First-principles data

crystal  symmetry  case  functional  remark  result
KYNb₂Cl₁₂ (potassium yttrium niobium chloride)  P4/mcc, no. 124  -  r2SCAN+rVV10  -  calculated band gap 2.0 eV
InSn₂Te₂I  Cmcm, no. 63  (001)-oriented surface  r2SCAN+rVV10  -  surface energy 0.3 J/m²
Cs₁₇Pr₁₈AuS₃₆ (cesium praseodymium gold sulfide)  P3m1, no. 156  -  HSEsol  -  density 4.61 g/cm³; energy above competing phases 11 meV/atom
In₃TeSe₂  P6₃cm, no. 185  -  r2SCAN+rVV10  -  density 5.52 g/cm³; energy above competing phases 15 meV/atom; cohesive energy 3.21 eV/atom
perovskite-type RbTaO₃  -  (100)-oriented surface  r2SCAN meta-GGA  -  surface energy 0.6 J/m²
CsGaTe₂ (cesium gallium telluride)  C2/c, no. 15  -  HSE06 hybrid DFT  -  calculated least direct gap 2.37 eV; calculated band gap with spin-orbit coupling 1.95 eV
HfTi₄N₄ (hafnium titanium nitride)  C2/c, no. 15  -  r2SCAN meta-GGA  -  volume 11 Å³ per atom
YThSi₂ (yttrium thorium silicide)  Pmma, no. 51  (001)-oriented surface  r2SCAN meta-GGA  on the Th side of (001), next to Si and Th  barrier to splitting adsorbed N2 in r2SCAN 0.11 eV; energy of N2's fragments side by side in r2SCAN -3.32 eV
TiPd2  I4/mmm  (110) surface  r2SCAN meta-GGA  -  surface energy 1.6 J/m²
Ba3CrO5  I4/mcm  -  r2SCAN+U  -  net magnetic moment 0.0 μB per atom
K₂Li₂Zn₃S₅ (potassium lithium zinc sulfide)  I-4, no. 82  -  r2SCAN meta-GGA  -  shear modulus 13 GPa; Young's modulus 34 GPa
AlTiO₃F  P4₂/m, no. 84  -  r2SCAN meta-GGA  -  calculated band gap 2.8 eV
ScHf₅Pd₁₆Si₇ (scandium hafnium palladium silicide)  P4/mmm, no. 123  (100)-oriented surface  r2SCAN meta-GGA  -  surface energy 1.7 J/m²
Os₂TiSi (osmium titanium silicide)  Fm-3m, no. 225  -  r2SCAN meta-GGA  -  volume 14 Å³ per atom
CsAcTa₂O₇ (cesium actinium tantalum oxide)  P4/mmm, no. 123  -  r2SCAN meta-GGA  -  volume 16 Å³ per atom
RhVO4  Cmcm  (011) surface  r2SCAN meta-GGA  -  adsorption energy of whole CH4 in r2SCAN -0.53 eV